A15 Nb3Sn (space group Pm-3n), Mo substituting for Nb, 1 in 24 by PBEsol → density of states within about 0.4 eV of the Fermi level 1.128 states/eV per atom
Pb2HgSnTe2Se2 (space group P2/m) by PET-MAD-S 1.6 (machine-learned potential) → shear modulus (Hill average) 17.97 GPa, Young's modulus (Hill average) 47.39 GPa, highest zone-centre vibration of the computed cell 123.2 cm⁻¹, Poisson's ratio (Hill average) 0.319, longitudinal speed of sound in a polycrystal 2.935 km/s, transverse speed of sound in a polycrystal 1.514 km/s
BaMgZn2Al2 (space group P-3m1), In at the Zn position (InZn), 1 out of 8 by r2SCAN+SOC (remark: doubtful: it includes the strain energy of another functional's geometry) → substitution energy 0.01 eV
ordered AlAs0.5Sb0.5 (space group C2/m), Si at the Sb position (SiSb), 1 out of 18 by PBEsol → lattice constant a 6.487 Å, lattice constant b 3.801 Å, lattice constant c 6.962 Å, mean distance from the doped site to its 6 nearest neighbours 2.641 Å, change in volume per atom -0.744 %
Zn2Ga2Al3 (space group C2/m), (100) surface, 17.1-Å-thick slab by r2SCAN+SOC → surface energy 0.78 J/m2
Cu3ScAl2SiSe8 (space group P-4) by PET-OMat-S (machine-learned potential) → elastic Debye temperature 245.5 K
In4GaAs3Sb2 (space group Cm), (010) surface, 8.7 Å film by PBEsol+D3(BJ) → calculated smallest direct gap 0.919 eV
ThPt2B2C (space group I4/mmm), (100) surface, 3.8-Å-thick slab by PBEsol → surface energy 2.05 J/m2
Pt3Ag2 (space group P1) by r²SCAN → lattice constant a 4.893 Å, lattice constant b 4.904 Å, lattice constant c 7.436 Å
Zr5C2N3 (space group I4/mmm), neutral N-site vacancy (VN) (site 2 of 2), cell size N_atoms = 50 by r²SCAN → density of states within about 0.4 eV of the Fermi level 0.274 states/eV per atom
Bi2SbTe (space group R-3m), (10-10) surface, 5.3-Å-thick slab by r²SCAN → work function 3.97 eV
Fe6AlGe (space group P-6m2), neutral Fe vacancy (site 1 of 2), 24-atom cell, from the pure elements by r²SCAN → formation energy 1.33 eV